DFT results

r²SCAN with a full core hole run on amorphous InGaZnO4 generated with a cooling rate of 270 K/ps, O atom (neighbours Ga at 1.80 Å (which has 4 O), Zn at 1.93 Å (5 O), In at 2.10 Å (6 O)), defect-free quenched configuration #2, spectral broadening 1 eV, measured ZnO peak used as the energy calibration standard (remark: such values missed their lab check; a learned potential made the glass) finished: E_onset (O K-edge, σ = 0.25 Mb) = 531.93 eV, O K-edge XAS centroid (528–548 eV) = 538.67 eV, position of the 1st of 2 absorption peaks at the O K edge = 536.6 eV, energy of the 2nd of 2 peaks in the O K-edge XANES = 541.9 eV